Crystal; Space group; System; experimental value; Method; Result
Ni₆AuCu₂Sn₃; Immm; -; -; MACE-MPA-0 (machine-learned potential); wavenumber of the lowest-lying optical phonon at the Brillouin zone centre (negative if imaginary) 47.16 cm^-1
InFeO₃; Pm3̄m; -; -; GGA-PBE; wavenumber of the lowest-lying optical phonon at the Brillouin zone centre (negative if imaginary) -105.5 cm^-1
TiSi₂O₆; C222; at 2 GPa; -; GGA-PBEsol; wavenumber of the lowest-lying optical phonon at the Brillouin zone centre (negative if imaginary) -83.70 cm^-1
tetragonal PbTiO3; P4mm; -0.75% biaxial strain in the (100) plane; -; WC; wavenumber of the lowest-lying optical phonon at the Brillouin zone centre (negative if imaginary) 41.16 cm^-1
TiNbRu₂; P4/mmm; -; -; PET-OMat-S (machine-learned potential); wavenumber of the lowest-lying optical phonon at the Brillouin zone centre (negative if imaginary) 135.2 cm^-1
GaAs; -; +2% uniaxial strain along [111], other dimensions held; -; GGA-PBE; wavenumber of the lowest-lying optical phonon at the Brillouin zone centre (negative if imaginary) 245.4 cm^-1
YNbN₂S; P6̄m2; -0.5% uniaxial strain along [0001]; -; MACE-MPA-0 (machine-learned potential); wavenumber of the lowest-lying optical phonon at the Brillouin zone centre (negative if imaginary) 58.97 cm^-1
TaTe₂; R3̄m; -3% uniaxial strain along [11-20]; -; PBE+D3(BJ); wavenumber of the lowest-lying optical phonon at the Brillouin zone centre (negative if imaginary) 109.5 cm^-1
YPt₂AlP; P4/nmm; -; -; SevenNet-0 (machine-learned potential); wavenumber of the lowest-lying optical phonon at the Brillouin zone centre (negative if imaginary) -30.23 cm^-1
Ta3VS10; Pm; -; -; GGA-PBEsol; wavenumber of the lowest-lying optical phonon at the Brillouin zone centre (negative if imaginary) -30.03 cm^-1
InAlO₃; C2/m; -; -; SevenNet-l3i5 (machine-learned potential); wavenumber of the lowest-lying optical phonon at the Brillouin zone centre (negative if imaginary) 75.40 cm^-1
BAl₂N₃; I4̄m2; -; -; GGA-PBEsol; wavenumber of the lowest-lying optical phonon at the Brillouin zone centre (negative if imaginary) 260.8 cm^-1
LiSbS2; R-3m; -; -; GGA-PBE; wavenumber of the lowest-lying optical phonon at the Brillouin zone centre (negative if imaginary) 36.73 cm^-1
AuCu₂Sn₃; P3̄m1; -; -; PET-OMat-S (machine-learned potential); wavenumber of the lowest-lying optical phonon at the Brillouin zone centre (negative if imaginary) 33.66 cm^-1
ScInN2; R-3m; +2% biaxial strain in the (11-20) plane; -; GGA-PBEsol; wavenumber of the lowest-lying optical phonon at the Brillouin zone centre (negative if imaginary) 110.7 cm^-1
ordered CuGa₀.₅Al₀.₅O₂; P3̄m1; -; -; SevenNet-l3i5+D3(BJ) (machine-learned potential); wavenumber of the lowest-lying optical phonon at the Brillouin zone centre (negative if imaginary) 57.97 cm^-1
WCrO₆; Pm; -; -; PET-OMAD-S+D3(BJ) (machine-learned potential); wavenumber of the lowest-lying optical phonon at the Brillouin zone centre (negative if imaginary) 36.13 cm^-1
CsRbLi₄Br₆; C2/m; -; -; GGA-PBEsol; wavenumber of the lowest-lying optical phonon at the Brillouin zone centre (negative if imaginary) 28.23 cm^-1
ordered In₀.₅Ga₀.₅P₀.₅As₀.₅; P4̄m2; -1.2% biaxial strain in the (110) plane; -; GFN1-xTB (tight binding); wavenumber of the lowest-lying optical phonon at the Brillouin zone centre (negative if imaginary) 35.81 cm^-1
HfN; P63/mmc; +2.4% uniaxial strain along [0001]; -; GGA-PBE; wavenumber of the lowest-lying optical phonon at the Brillouin zone centre (negative if imaginary) 116.3 cm^-1
Ga₂AsBr; R3m; +1% biaxial strain in the (0001) plane; -; LDA; wavenumber of the lowest-lying optical phonon at the Brillouin zone centre (negative if imaginary) 36.77 cm^-1
CdF2; Pnma; on the lattice of CaF2; "unstrained CdF2 (Fm-3m): refractive index 1.53 (at 5500 nm); unstrained CdF2 (fluorite, Fm-3m): electronic permittivity 2.4"; GGA-PBE; "wavenumber of the lowest-lying optical phonon at the Brillouin zone centre (negative if imaginary) 41.73 cm^-1; mean high-frequency relative permittivity 3.080; directionally averaged long-wavelength refractive index 1.755"
Pd₃Ni₃In₂Sb₂; Pmm2; -; -; PET-OMat-S (machine-learned potential); wavenumber of the lowest-lying optical phonon at the Brillouin zone centre (negative if imaginary) 44.72 cm^-1
R8 Si; -; at 7.5 GPa; -; PET-OMAD-S (machine-learned potential); wavenumber of the lowest-lying optical phonon at the Brillouin zone centre (negative if imaginary) 46.14 cm^-1
ordered InTe₀.₅S₀.₅; R3̄m; -; -; PET-OMat-S (machine-learned potential); wavenumber of the lowest-lying optical phonon at the Brillouin zone centre (negative if imaginary) 15.62 cm^-1
ZrGa₃; Pm3̄m; -; -; LDA; wavenumber of the lowest-lying optical phonon at the Brillouin zone centre (negative if imaginary) 123.6 cm^-1
ordered Ga₀.₈Al₀.₂As; I4̄m2; on the lattice of Ga4AlP5; -; GGA-PBE; wavenumber of the lowest-lying optical phonon at the Brillouin zone centre (negative if imaginary) 55.78 cm^-1
Fe₃Co₂Ni; P3̄m1; -; -; SevenNet-0 (machine-learned potential); wavenumber of the lowest-lying optical phonon at the Brillouin zone centre (negative if imaginary) 91.08 cm^-1
YScAlN₃; Imm2; -; -; GGA-PBEsol; wavenumber of the lowest-lying optical phonon at the Brillouin zone centre (negative if imaginary) -218.8 cm^-1
BeAu₂; I4/mmm; -; -; GGA-PBE; wavenumber of the lowest-lying optical phonon at the Brillouin zone centre (negative if imaginary) 48.24 cm^-1
Fe3Co4; R-3m; -; -; MEAM (force field); wavenumber of the lowest-lying optical phonon at the Brillouin zone centre (negative if imaginary) 76.37 cm^-1
BiAl₃O₆; Pm; -; -; MACE-MPA-0 (machine-learned potential); wavenumber of the lowest-lying optical phonon at the Brillouin zone centre (negative if imaginary) 44.75 cm^-1